Computed values

| Compound | Space group | Case | Functional | Result |
|---|---|---|---|---|
| AlGa4Zn3Ca2 | No. 115 | neutral point defect Zn_i, 30 atoms per supercell | LDA | N(E) within ~0.4 eV of EF 0.259 states/eV per atom |
| SrIrSi | P213 | - | HSEsol | N(E) within ~0.4 eV of EF 0.497 states/eV per atom |
| Cu2Sb-type AlMnGe | - | point defect Si_Mn, dopant: Si, 25% | AM05 | N(E) within ~0.4 eV of EF 0.611 states/eV per atom; spin polarization ratio near the Fermi energy -41.87 %; total spin magnetic moment of the cell 3.167 μB; highest spin moment of any atom 1.596 μB |
| AlCrTi4N2 | No. 187 | neutral point defect Cr_Al, 32 atoms per supercell | mBEEF | N(E) within ~0.4 eV of EF 0.561 states/eV per atom; spin polarization ratio near the Fermi energy 14.01 %; highest spin moment of any atom 3.386 μB |
| Cr2Ti | No. 227 | - | LAK | N(E) within ~0.4 eV of EF 0.553 states/eV per atom |
| MnSe | P4/nmm | Sb substituting for Mn, 1 in 16 | r2SCAN+rVV10 | N(E) within ~0.4 eV of EF 0.094 states/eV per atom; spin polarization ratio near the Fermi energy -83.82 %; total spin magnetic moment of the cell 4 μB; highest spin moment of any atom 4.105 μB |
| Ta6VMo5C2N6 | Cm | far pair | rMS-RPBEl | N(E) within ~0.4 eV of EF 0.429 states/eV per atom |
| W5Nb3 | No. 229 | - | r2SCAN | N(E) within ~0.4 eV of EF 0.510 states/eV per atom |
| CoRu7 | No. 187 | - | r2SCAN | N(E) within ~0.4 eV of EF 0.853 states/eV per atom; spin polarization ratio near the Fermi energy -5.17 %; highest spin moment of any atom 1.784 μB |
| Pd2P | Cmc21 | - | PBEsol | N(E) within ~0.4 eV of EF 0.336 states/eV per atom |
| Al2Pd | No. 225 | - | r2SCAN+rVV10 | N(E) within ~0.4 eV of EF 0.377 states/eV per atom |
| Sn3Au | No. 5 | neutral point defect Va_Au (site 3 of 3), 32 atoms per supercell | HISS | N(E) within ~0.4 eV of EF 0.370 states/eV per atom |
| In3Ni2 | No. 164 | point defect Ru_In (11-fold site), site fraction 1/18 | r2SCAN-L | N(E) within ~0.4 eV of EF 0.493 states/eV per atom |
| Ge2SbSe3 | No. 2 | point defect As_Ge (3-fold site), site fraction 1/12 | r2SCAN+rVV10 | N(E) within ~0.4 eV of EF 0.195 states/eV per atom |
| InCa5 | No. 123 | point defect Pb_In, site fraction 1/4 | HSE06 | N(E) within ~0.4 eV of EF 0.686 states/eV per atom |
| InNi5V | No. 123 | neutral point defect Va_Ni (12-fold site), 28 atoms per supercell | LDA | N(E) within ~0.4 eV of EF 0.730 states/eV per atom |
| Zr2Hf6CN7 | No. 47 | - | HISS | N(E) within ~0.4 eV of EF 0.226 states/eV per atom |
| Cr5Te6Se2 | No. 12 | neutral point defect Te_Cr (next to 2 Se and 4 Te), 26 atoms per supercell | r2SCAN | N(E) within ~0.4 eV of EF 0.257 states/eV per atom; spin polarization ratio near the Fermi energy 62.48 %; total spin magnetic moment of the cell 26.25 μB; highest spin moment of any atom 3.292 μB |
| Ga2Hf8C3N3 | No. 164 | neutral point defect Va_N (site 2 of 2), 48 atoms per supercell | PBEsol | N(E) within ~0.4 eV of EF 0.305 states/eV per atom |
| Ta6W5Al | C2/m | - | HSE06 | N(E) within ~0.4 eV of EF 0.568 states/eV per atom |
| InCu4Pd7 | No. 2 | neutral point defect Va_Pd (site 3 of 4), 24 atoms per supercell | HSE06 | N(E) within ~0.4 eV of EF 0.264 states/eV per atom |
| SnInMg14 | No. 123 | point defect Ag_Mg (site 2 of 5), site fraction 1/28 | HSEsol | N(E) within ~0.4 eV of EF 0.335 states/eV per atom |
| MoRu4Co3 | Cmm2 | neutral Ru-on-Co antisite (site 2 of 2), 32-atom cell | PBEsol | N(E) within ~0.4 eV of EF 1.089 states/eV per atom; spin polarization ratio near the Fermi energy 0.98 %; total spin magnetic moment of the cell 4.698 μB; highest spin moment of any atom 0.625 μB |
| MoTa7Nb | No. 44 | - | r2SCAN | N(E) within ~0.4 eV of EF 1.160 states/eV per atom; mixing energy relative to NbMo8 and NbTa8 in the I4/mmm structure -40.83 meV/atom |
| Mo5CuAl2 | P-4m2 | neutral Mo-on-Cu antisite, 32-atom cell | r2SCAN | N(E) within ~0.4 eV of EF 0.562 states/eV per atom |
| GaIr6Ru | No. 123 | neutral point defect B_i, 32 atoms per supercell | MS1 | N(E) within ~0.4 eV of EF 0.622 states/eV per atom |
| Al8Mo2TaTi | No. 44 | neutral point defect Va_Al (next to 8 Al, 2 Mo, 1 Ta and 1 Ti), 36 atoms per supercell | BLYP | N(E) within ~0.4 eV of EF 0.581 states/eV per atom |
| Mo3ZrS5Te3 | No. 156 | - | LDA | N(E) within ~0.4 eV of EF 0.299 states/eV per atom; highest spin moment of any atom 0.000 μB |
| Hf4BaS8 | No. 166 | - | rev-vdW-DF2 | N(E) within ~0.4 eV of EF 0.328 states/eV per atom |
| Au3ZnSn3 | R-3 | - | PBEsol | N(E) within ~0.4 eV of EF 0.393 states/eV per atom |
| Al2TaTi3N2 | No. 156 | - | rSCAN | N(E) within ~0.4 eV of EF 0.406 states/eV per atom |
| Rh3Zr2Si | No. 166 | neutral point defect N_i, 24 atoms per supercell | r2SCAN | N(E) within ~0.4 eV of EF 0.526 states/eV per atom |